Task: estimate the LDA result for RbBiF$_4$ [R$\bar{3}$m].
Answer: lowest q = 0 optical phonon frequency ν$_{opt}$ (minus sign if imaginary) 52.99 cm-1

Task: estimate the GGA-PBEsol result for MgPb2TeO6 [Fm-3m] (+0.75% biaxial strain in the (001) plane).
Answer: lowest q = 0 optical phonon frequency ν$_{opt}$ (minus sign if imaginary) -122.1 cm-1

Task: estimate the MACE-MPA-0 (machine-learned potential) result for AuAlCr$_4$S$_8$ [F$\bar{4}$3m].
Answer: lowest q = 0 optical phonon frequency ν$_{opt}$ (minus sign if imaginary) 59.66 cm-1

Task: estimate the PET-OMat-S (machine-learned potential) result for C11b NbSi$_2$ [I4/mmm] (under biaxial strain of -0.5% in the (001) plane).
Answer: lowest q = 0 optical phonon frequency ν$_{opt}$ (minus sign if imaginary) 246.9 cm-1

Q: What does PET-MAD-S 1.6 (machine-learned potential) give for Mg$_2$Cd$_4$HgSe$_7$ [R3m]?
A: The lowest q = 0 optical phonon frequency ν$_{opt}$ (minus sign if imaginary) is 17.80 cm-1.

Task: estimate the MACE-MPA-0 (machine-learned potential) result for KLaZrO4 [P4/nmm].
Answer: lowest q = 0 optical phonon frequency ν$_{opt}$ (minus sign if imaginary) 36.38 cm-1

Task: estimate the r²SCAN result for InGa$_2$P$_2$As [P3m1] (at a pressure of 4 GPa).
Answer: lowest q = 0 optical phonon frequency ν$_{opt}$ (minus sign if imaginary) 47.92 cm-1

Q: What does PET-OMat-S+D3(BJ) (machine-learned potential) give for CdI2-type HfSe$_2$ (+3% shear deformation between [11$\bar{2}$0] and [0001])?
A: The lowest q = 0 optical phonon frequency ν$_{opt}$ (minus sign if imaginary) is 87.05 cm-1.

Task: estimate the GGA-PBEsol result for CsCNS [Pnma] (+3.6% shear strain between [010] and [001]).
Answer: lowest q = 0 optical phonon frequency ν$_{opt}$ (minus sign if imaginary) 28.79 cm-1, orientationally averaged electronic relative permittivity ε$_r$,∞ 2.927 and static refractive index n(0) averaged over directions 1.711

Task: estimate the GGA-PBEsol result for hcp Cu.
Answer: lowest q = 0 optical phonon frequency ν$_{opt}$ (minus sign if imaginary) 111.7 cm-1

Q: What does PET-OMat-S (machine-learned potential) give for Ir$_2$Pd$_2$Si$_3$Ge [Pm]?
A: The lowest q = 0 optical phonon frequency ν$_{opt}$ (minus sign if imaginary) is 83.32 cm-1.

Q: What does r²SCAN give for an isolated sheet of Ga$_2$TeSe (in-plane uniaxial ε = +2%, ⊥ shortest lattice translation)?
A: The lowest q = 0 optical phonon frequency ν$_{opt}$ (minus sign if imaginary) is 45.35 cm-1.

Q: What does r2SCAN+rVV10 give for graphite (C) [P63/mmc] (+1% biaxial strain in the (0001) plane)?
A: The lowest q = 0 optical phonon frequency ν$_{opt}$ (minus sign if imaginary) is 46.38 cm-1.

Q: What does MACE-MPA-0 (machine-learned potential) give for Ti$_3$Co$_3$Ge$_2$Si [P$\bar{6}$2m]?
A: The lowest q = 0 optical phonon frequency ν$_{opt}$ (minus sign if imaginary) is 80.93 cm-1.

Task: estimate the PET-OMAD-S (machine-learned potential) result for cubic CsCdCl$_3$ [Pm$\bar{3}$m].
Answer: lowest q = 0 optical phonon frequency ν$_{opt}$ (minus sign if imaginary) 46.91 cm-1

Task: estimate the GGA-PBEsol result for MoCu [P4/nmm].
Answer: lowest q = 0 optical phonon frequency ν$_{opt}$ (minus sign if imaginary) 74.38 cm-1

Task: estimate the MACE-MPA-0+D3(BJ) (machine-learned potential) result for CaAl2ZrO6 [R32].
Answer: lowest q = 0 optical phonon frequency ν$_{opt}$ (minus sign if imaginary) -208.9 cm-1

Task: estimate the SevenNet-l3i5 (machine-learned potential) result for Na$_2$KTe$_3$ [P$\bar{6}$2m].
Answer: lowest q = 0 optical phonon frequency ν$_{opt}$ (minus sign if imaginary) 26.94 cm-1

Q: What does GGA-PBEsol give for WC-type NbN (uniaxial strain ∥ [1$\bar{1}$00]: +2%)?
A: The lowest q = 0 optical phonon frequency ν$_{opt}$ (minus sign if imaginary) is 515.4 cm-1.

Task: estimate the GGA-PBE result for K$_4$CdP$_2$ [R$\bar{3}$m] (at the lattice parameters of K$_4$ZnP$_2$).
Answer: lowest q = 0 optical phonon frequency ν$_{opt}$ (minus sign if imaginary) 44.74 cm-1

Q: What does r²SCAN give for InGa$_3$As$_4$ [Amm2] (under biaxial strain of +4.5% in the (001) plane)?
A: The lowest q = 0 optical phonon frequency ν$_{opt}$ (minus sign if imaginary) is 57.14 cm-1.

Task: estimate the rigid-ion Morse (force field) result for BaCaZr$_2$O$_6$ [Pmm2].
Answer: lowest q = 0 optical phonon frequency ν$_{opt}$ (minus sign if imaginary) 87.82 cm-1

When Lu2Si2O7 (C2/m) is measured, the refractive index is 1.74 (Ce-doped).
Q: What does GGA-PBEsol give for Lu2Si2O7 [Fd-3m]?
A: The lowest q = 0 optical phonon frequency ν$_{opt}$ (minus sign if imaginary) is 43.42 cm-1, the orientationally averaged electronic relative permittivity ε$_r$,∞ is 4.119, the static refractive index n(0) averaged over directions is 2.029 and the linear birefringence (e-ray index minus o-ray index) is 0.000.

Q: What does GGA-PBE give for CdZnSe$_2$ [P$\bar{4}$m2]?
A: The lowest q = 0 optical phonon frequency ν$_{opt}$ (minus sign if imaginary) is 51.29 cm-1.